First-principles data

Compound & Symmetry & System & Method & Result \\
\hline
BaSi$_{7}$N$_{10}$(011) slab & Pc & top layer N, then N and Si$_{2}$N and, on the other side, top layer N, then Si & r²SCAN & mean surface energy 2.29 J/m²; mean tensile surface stress averaged over directions -0.2 N/m \\
ordered Sn$_{0.25}$Ge$_{0.75}$O$_{2}$(011) slab & Immm & top layer 2 O, then 2 Ge and, on the other side, top layer 2 O, then SnGe & r²SCAN & mean surface energy 1.19 J/m²; mean tensile surface stress averaged over directions 2.4 N/m \\
Sr3ZnPtO6 & R-3c & (01-12) surface, ending in O over Sr and, on the other side, ending in O over SrZn & r²SCAN & mean surface energy 1.19 J/m²; filled surface states above valence top 0.14 eV; empty surface states below conduction bottom 1.99 eV; mean tensile surface stress averaged over directions 0.6 N/m \\
Nb$_{3}$As(100) slab & P4$_{2}$/n & top layer Nb, then Nb and As and, on the other side, top layer Nb, then Nb and NbAs & r²SCAN & mean surface energy 2.13 J/m²; mean tensile surface stress averaged over directions 0.7 N/m \\